DFT results

compound & system & functional & remark & result \\
\hline
Nb$_{2}$O$_{5}$ with an amorphous structure & reaction Nb-O + CH3OH → Nb-OCH3 + H-O of one molecule with one Nb-O bond, pre-reaction complex at one 3.39 Å bond chosen for its low TS energy, attacked Nb coordinated by 5 O, leaving O by 2 Nb at 113° and 134° to that bond & r2SCAN+rVV10 & a learned potential made the glass; other bonds change too & net charge on the attacked Nb by Bader partitioning 2.78 e; net Bader charge on the departing O -1.09 e; Bader effective charge of the O atom originating from the molecule -1.25 e; Bader charge on the transferred H atom 0.67 e \\
O$_{2}$ on Rh(211) with 2.8 preadsorbed CH$_{2}$CHCH$_{2}$ per nm² & cell cross-section 1.07 nm^2 & r2SCAN+rVV10//rev-vdW-DF2 & the same calculation in rev-vdW-DF2 missed its lab check on clean surfaces; the slab's lower magnetic state isn't used & adsorption energy ΔE$_{ads}$ (exothermic negative) -1.86 eV \\
amorphous In-Ga oxide (In:Ga = 1:5) & O atom (bonded to 3 Ga; 3.25 Å from the defect) at an O vacancy with one H 2.2 Å away (charge -1; as H on metal; the missing O was bonded to 3 Ga; the metals nearest to the vacant site are Ga at 1.5 Å, Ga at 1.6 Å, Ga at 2.2 Å, In at 3.2 Å and Ga at 3.4 Å) & r2SCAN & not checked against measurements; a learned potential made the glass; metals trap two of the electrons, and in HSE06 such forms are almost never as stable as charge +1; without the cell's charged background, about 0.2 eV higher per unit of positive charge; with the core hole its sign may differ & ΔE$_{B}$(O 1s, initial state) with respect to the pristine-film O average 0.07 eV; initial-state O 1s core-level binding energy shift relative to the same atom in the defect-free structure -0.29 eV \\
clean (010) surface of β-Ga$_{2}$O$_{3}$ & C atom (in C6H18HfN3; bonded to 3 H and N; 2.0 Å above the adsorbate-free surface's top heavy atom; one of 5 alike) of the adsorbed product of the step Hf(NMe2)4 → Hf(NMe2)3* + NMe2*, surface coverage 0.73 nm⁻² & HSE06 ΔSCF on r2SCAN+rVV10 geometries & its lab check passed, but had no case like this; the surface is metastable, as it has a lower form; the product may have lower forms & C 1s binding energy (referenced to the vacuum level of the adsorbate-free surface, calibrated to one measured line) 291.57 eV \\